{"compound": "tetragonal AgLaMgSi2(100) slab", "space_group": "I-4m2, No. 119", "system": "6.4 Å thick", "method": "DFT (r2SCAN)", "average nearest-neighbour interatomic distance [angstrom]": 2.616, "separation of the film's two opposite outermost atomic planes [angstrom]": 5.054, "shortest interatomic distance [angstrom]": 2.315}
{"compound": "monoclinic BiLuO4(001) slab", "space_group": "P2/c, No. 13", "system": "10.8 Å thick", "method": "hybrid DFT (HSE06)", "computed minimum direct band gap [eV]": 2.583}
{"compound": "monoclinic Al4PAsSb2(010) slab", "space_group": "Cm, No. 8", "system": "4.1 Å thick", "method": "HSEsol", "computed minimum direct band gap [eV]": 2.492}
{"compound": "tetragonal AgRaSF(100) slab", "space_group": "P4/nmm, No. 129", "system": "8.6 Å thick", "method": "revTPSS", "remark": "doubtful: it includes the strain energy of another functional's geometry", "E_surf [J/m^2]": 0.51}
{"compound": "trigonal ZnHgCdS3", "space_group": "P3m1, No. 156", "system": "neutral F interstitial defect (F_i), 24 atoms per supercell, pure elements as reference", "method": "SevenNet-0 (machine-learned potential)", "formation energy [eV]": -1.67}
{"compound": "tetragonal Cd5STe4", "space_group": "I-4m2, No. 119", "system": "Cl-for-S substitution (ClS), 1 of 5 replaced", "method": "BEEF-vdW", "computed widest band gap in the vicinity of the Fermi level [eV]": 0.609, "computed highest occupied to lowest unoccupied eigenvalue gap [eV]": 0.000}
{"compound": "tetragonal SnScBa(100) slab", "space_group": "P4/nmm, No. 129", "system": "12.4 Å thick", "method": "DFT (r2SCAN)", "average nearest-neighbour interatomic distance [angstrom]": 3.186, "separation of the film's two opposite outermost atomic planes [angstrom]": 10.65, "shortest interatomic distance [angstrom]": 2.906}
{"compound": "CePdAl3", "space_group": "I4mm", "method": "r²SCAN+D3(BJ)", "mean atomic volume [Å^3/atom]": 19.2}